Calculated properties

formula; symmetry; functional; result
Sc₂TaCo₂; Immm; r2SCAN meta-GGA; "nearest neighbours (Co–Co) 2.23 Å; nearest neighbours (Ta–Co) 2.43 Å; nearest neighbours (Sc–Co) 2.82 Å"
Sr2Pt3Ga4Al; P-4m2; r2SCAN meta-GGA; "nearest neighbours (Pt–Ga) 2.55 Å; nearest neighbours (Ga–Al) 2.61 Å; nearest neighbours (Sr–Ga) 3.28 Å"
La₅AuZn₄; P4/mmm; r2SCAN meta-GGA; "nearest neighbours (La–Zn) 3.22 Å; nearest neighbours (La–Au) 3.26 Å"
Ag3I2Cl; P3m1; r2SCAN+rVV10; "nearest neighbours (Ag–Cl) 2.57 Å; nearest neighbours (Ag–I) 2.79 Å"
BaCu₂Si₂; I4/mmm; r2SCAN meta-GGA; "nearest neighbours (Cu–Si) 2.49 Å; nearest neighbours (Ba–Cu) 3.31 Å"
K2ZnSnSe4; I-42m; r2SCAN+rVV10; "nearest neighbours (Zn–Se) 2.51 Å; nearest neighbours (Sn–Se) 2.55 Å; nearest neighbours (K–K) 3.33 Å"
TaVMn₂; Pmma; r2SCAN meta-GGA; "nearest neighbours (V–Mn) 2.54 Å; nearest neighbours (Ta–Mn) 2.59 Å"
Rb₄Cu₃PuCl₁₂; Fmmm; r2SCAN+U+rVV10; "nearest neighbours (Cu–Cl) 2.37 Å; nearest neighbours (Pu–Cl) 2.57 Å; nearest neighbours (Rb–Cl) 3.50 Å"
TiPtCuZn; F4̄3m; r2SCAN meta-GGA; "nearest neighbours (Pt–Zn) 2.64 Å; nearest neighbours (Ti–Cu) 2.64 Å; nearest neighbours (Ti–Pt) 2.64 Å"
CaLaAg; P6̄2m; r2SCAN meta-GGA; "nearest neighbours (Ca–Ag) 3.06 Å; nearest neighbours (La–Ag) 3.40 Å"
Y2Ni5Zn5; Pmmm; r2SCAN meta-GGA; "nearest neighbours (Ni–Zn) 2.43 Å; nearest neighbours (Zn–Zn) 2.50 Å; nearest neighbours (Y–Zn) 2.86 Å"
Sr2NiRh2; Cmce; r2SCAN meta-GGA; "nearest neighbours (Ni–Rh) 2.52 Å; nearest neighbours (Sr–Rh) 3.08 Å"